DFT results

## polar orthorhombic (Pca21) ZrO₂, (101) film with ε_xx = ε_yy = -3% in the film plane, monodomain, index 1 for the long axis, index 3 for the polarization direction relative to fluorite
DFT-r2SCAN results
remark: not checked against measurements
elastic constant C11: 411 GPa
elastic constant C22: 365 GPa
elastic constant C33: 378 GPa
elastic constant C23: 130 GPa
elastic constant C13: 125 GPa
elastic constant C12: 180 GPa

## polar o-phase ZrO₂ with Ge replacing 6.25% of the cations plane by plane, in adjacent cation planes normal to its b axis, zero external stress, Zr₃₀Ge₂O₆₄ periodic cell, one domain, index 1 for the long axis and 3 for the polar axis, pointing along P relative to fluorite
DFT-PBEsol results
remark: not checked against measurements
elastic constant C11: 315 GPa
elastic constant C22: 371 GPa
elastic constant C33: 372 GPa
elastic constant C23: 129 GPa
elastic constant C13: 105 GPa
elastic constant C12: 132 GPa

## wz-AlN:Zn,Hf with 4.17% Zn and 4.17% Hf as percentages of all cation sites, 0 GPa, Al₄₄Zn₂Hf₂N₄₈ quasirandom supercell, single configuration, one polar domain
DFT (LDA) results
remark: not checked against measurements
elastic constant C11: 374 GPa
elastic constant C12: 146 GPa
elastic constant C13: 119 GPa
elastic constant C33: 340 GPa
elastic constant C44: 108 GPa

## wz-Al₀.₇₅Sc₀.₂₅N with a cation-site Ga concentration of 16.7%, (0001) monodomain film, in-plane biaxial strain +3%, a single quasi-random Al₂₈Sc₁₂Ga₈N₄₈ configuration
DFT-r2SCAN results
remark: not checked against measurements
elastic constant C11: 289 GPa
elastic constant C12: 115 GPa
elastic constant C13: 116 GPa
elastic constant C33: 196 GPa
elastic constant C44: 115 GPa

## wz-AlN:Mg,Ti with 8.33% Mg and 8.33% Ti as percentages of all cation sites, (0001) monodomain film, in-plane biaxial strain 0%, a single quasi-random Al₄₀Mg₄Ti₄N₄₈ configuration
r2SCAN+rVV10 results
remark: not checked against measurements
elastic constant C11: 368 GPa
elastic constant C12: 142 GPa
elastic constant C13: 116 GPa
elastic constant C33: 312 GPa
elastic constant C44: 112 GPa

## polar orthorhombic (Pca21) ZrO2 with Ce on 6.25% of the cation sites, (111) film at 0% biaxial strain, one quasi-random Zr30Ce2O64 cell, single domain, axis 1 the long one and 3 along the polarization as counted from fluorite
DFT (LDA) results
remark: not checked against measurements
elastic constant C11: 388 GPa
elastic constant C22: 390 GPa
elastic constant C33: 371 GPa
elastic constant C23: 136 GPa
elastic constant C13: 131 GPa
elastic constant C12: 164 GPa

## wurtzite Al₀.₇₅Sc₀.₂₅N with Zn on 4.17% of the cation sites and O on 4.17% of the anion sites, 0 GPa, Al₃₄Sc₁₂Zn₂N₄₆O₂ quasirandom supercell, single configuration, one polar domain
DFT-r2SCAN results
remark: not checked against measurements
elastic constant C11: 319 GPa
elastic constant C12: 141 GPa
elastic constant C13: 125 GPa
elastic constant C33: 249 GPa
elastic constant C44: 101 GPa

## wurtzite Al₀.₇₅Sc₀.₂₅N:Hf with 6.25% cation-site substitution and 2.08% of cation sites vacant for charge compensation, (0001) monodomain film, in-plane biaxial strain +2%, a single quasi-random Al₃₂Sc₁₂Hf₃N₄₈ configuration
DFT-r2SCAN results
remark: not checked against measurements
elastic constant C11: 286 GPa
elastic constant C12: 133 GPa
elastic constant C13: 123 GPa
elastic constant C33: 178 GPa
elastic constant C44: 119 GPa

## wz-GaN with a cation-site La concentration of 16.7%, (0001) monodomain film, in-plane biaxial strain -1%, a single quasi-random Ga₄₀La₈N₄₈ configuration
r2SCAN+rVV10 results
remark: not checked against measurements
elastic constant C11: 272 GPa
elastic constant C12: 140 GPa
elastic constant C13: 109 GPa
elastic constant C33: 299 GPa
elastic constant C44: 63 GPa

## vacancy-compensated Ba-doped Pca2₁ HfO₂, Ba on 3.12% of cation sites and vacancies on 1.56% of O sites, fully relaxed (zero stress), one Hf₃₁BaO₆₃ SQS realization, single ferroelectric domain, Voigt axes 1 ∥ long lattice vector and 3 ∥ P counted from fluorite
DFT-HSE06 results
remark: not checked against measurements
elastic constant C11: 354 GPa
elastic constant C22: 385 GPa
elastic constant C33: 388 GPa
elastic constant C23: 122 GPa
elastic constant C13: 99 GPa
elastic constant C12: 130 GPa

## vacancy-compensated Sr-doped Pca2₁ ZrO₂, Sr on 3.12% of cation sites and vacancies on 1.56% of O sites, biaxially strained (0%) (111) film, one Zr₃₁SrO₆₃ special quasi-random supercell, monodomain state, direction 1 the long axis and direction 3 the polar axis, with P measured from fluorite
DFT-PBEsol results
remark: not checked against measurements
elastic constant C11: 348 GPa
elastic constant C22: 352 GPa
elastic constant C33: 349 GPa
elastic constant C23: 119 GPa
elastic constant C13: 110 GPa
elastic constant C12: 139 GPa

## wurtzite Zn₀.₆₇Mg₀.₃₃O:Sc with 4.17% cation-site substitution and 2.08% of cation sites vacant for charge compensation, 0 GPa, Zn₂₉Mg₁₆Sc₂O₄₈ quasirandom supercell, single configuration, one polar domain
r2SCAN+rVV10 results
remark: not checked against measurements
elastic constant C11: 198 GPa
elastic constant C12: 122 GPa
elastic constant C13: 104 GPa
elastic constant C33: 156 GPa
elastic constant C44: 44 GPa

## wz-GaN:Mg,Ti with 8.33% Mg and 8.33% Ti as percentages of all cation sites, (0001) monodomain film, in-plane biaxial strain -2%, a single quasi-random Ga₄₀Mg₄Ti₄N₄₈ configuration
DFT-PBEsol results
remark: not checked against measurements
elastic constant C11: 340 GPa
elastic constant C12: 154 GPa
elastic constant C13: 109 GPa
elastic constant C33: 364 GPa
elastic constant C44: 76 GPa

## La,Ta-codoped polar orthorhombic HfO₂ (Pca2₁) with 6.25% La and 6.25% Ta on the cation sites, fully relaxed (zero stress), one Hf₂₈La₂Ta₂O₆₄ SQS realization, single ferroelectric domain, Voigt axes 1 ∥ long lattice vector and 3 ∥ P counted from fluorite
DFT-PBEsol results
remark: not checked against measurements
elastic constant C11: 357 GPa
elastic constant C22: 384 GPa
elastic constant C33: 366 GPa
elastic constant C23: 132 GPa
elastic constant C13: 113 GPa
elastic constant C12: 146 GPa

## O-deficient orthorhombic Pca2_1 HfO₂ with uncompensated vacancies on 1.56% of the O sites, single-domain (001)-oriented film, -2% biaxial strain, Hf₃₂O₆₃ supercell, axis 1 along the long axis, axis 3 along the polarization referenced to fluorite
r2SCAN+rVV10 results
remark: not checked against measurements
elastic constant C11: 477 GPa
elastic constant C22: 421 GPa
elastic constant C33: 428 GPa
elastic constant C23: 152 GPa
elastic constant C13: 147 GPa
elastic constant C12: 208 GPa

## wz-GaN:Zn,Ti with 16.7% Zn and 16.7% Ti as percentages of all cation sites, (0001) monodomain film, in-plane biaxial strain 0%, a single quasi-random Ga₃₂Zn₈Ti₈N₄₈ configuration
DFT-r2SCAN results
remark: not checked against measurements
elastic constant C11: 312 GPa
elastic constant C12: 134 GPa
elastic constant C13: 110 GPa
elastic constant C33: 318 GPa
elastic constant C44: 80 GPa

## wurtzite-type Al₀.₈₃Sc₀.₁₇N containing O at 12.5% of anion sites and charge-balancing cation vacancies at 4.17% of cation sites, 0 GPa, Al₃₈Sc₈N₄₂O₆ quasirandom supercell, single configuration, one polar domain
DFT (LDA) results
remark: not checked against measurements
elastic constant C11: 312 GPa
elastic constant C12: 138 GPa
elastic constant C13: 127 GPa
elastic constant C33: 232 GPa
elastic constant C44: 98 GPa

## wz-GaN:Sr,Zr with 25% Sr and 25% Zr as percentages of all cation sites, 0 GPa, Ga₂₄Sr₁₂Zr₁₂N₄₈ quasirandom supercell, single configuration, one polar domain
DFT-PBEsol results
remark: not checked against measurements
elastic constant C11: 174 GPa
elastic constant C12: 101 GPa
elastic constant C13: 86 GPa
elastic constant C33: 144 GPa
elastic constant C44: 49 GPa

## vacancy-compensated Er-doped Pca2₁ Hf₀.₅Zr₀.₅O₂, Er on 6.25% of cation sites and vacancies on 1.56% of O sites, biaxially strained (+2%) (111) film, one Hf₁₅Zr₁₅Er₂O₆₃ special quasi-random supercell, monodomain state, direction 1 the long axis and direction 3 the polar axis, with P measured from fluorite
DFT (LDA) results
remark: not checked against measurements
elastic constant C11: 342 GPa
elastic constant C22: 379 GPa
elastic constant C33: 375 GPa
elastic constant C23: 122 GPa
elastic constant C13: 106 GPa
elastic constant C12: 133 GPa

## wurtzite Al0.75Sc0.25N with Zr on 6.25% of the cation sites and compensating vacancies on 2.08% of the cation sites, (0001) film at -1% biaxial strain, one quasi-random Al32Sc12Zr3N48 cell, single domain
DFT (LDA) results
remark: not checked against measurements
elastic constant C11: 306 GPa
elastic constant C12: 167 GPa
elastic constant C13: 135 GPa
elastic constant C33: 218 GPa
elastic constant C44: 97 GPa

## polar o-HfO₂ co-doped with cation-site Sc (3.12%) and anion-site F (1.56%), fully relaxed (zero stress), one Hf₃₁ScO₆₃F SQS realization, single ferroelectric domain, Voigt axes 1 ∥ long lattice vector and 3 ∥ P counted from fluorite
DFT-r2SCAN results
remark: not checked against measurements
elastic constant C11: 386 GPa
elastic constant C22: 413 GPa
elastic constant C33: 408 GPa
elastic constant C23: 132 GPa
elastic constant C13: 110 GPa
elastic constant C12: 146 GPa

## wurtzite Al₀.₆₇Sc₀.₃₃N:Ge with 18.8% cation-site substitution and 6.25% of cation sites vacant for charge compensation, 0 GPa, Al₂₀Sc₁₆Ge₉N₄₈ quasirandom supercell, single configuration, one polar domain
DFT-PBEsol results
remark: not checked against measurements
elastic constant C11: 253 GPa
elastic constant C12: 127 GPa
elastic constant C13: 108 GPa
elastic constant C33: 175 GPa
elastic constant C44: 87 GPa

## wurtzite Al0.67Sc0.33N with Si on 8.33% of the cation sites and C on 8.33% of the anion sites, stress-free, one quasi-random Al28Sc16Si4C4N44 cell, single domain
DFT-PBEsol results
remark: not checked against measurements
elastic constant C11: 299 GPa
elastic constant C12: 154 GPa
elastic constant C13: 130 GPa
elastic constant C33: 188 GPa
elastic constant C44: 102 GPa

## polar o-Hf₀.₅Zr₀.₅O₂ with 6.25% of the cations replaced by Ce, fully relaxed (zero stress), one Hf₁₅Zr₁₅Ce₂O₆₄ SQS realization, single ferroelectric domain, Voigt axes 1 ∥ long lattice vector and 3 ∥ P counted from fluorite
r2SCAN+rVV10 results
remark: not checked against measurements
elastic constant C11: 379 GPa
elastic constant C22: 394 GPa
elastic constant C33: 381 GPa
elastic constant C23: 132 GPa
elastic constant C13: 116 GPa
elastic constant C12: 152 GPa